Calculated properties

LaLuO2 (R-3m), (0001) surface by r²SCAN => surface energy 1.28 J/m2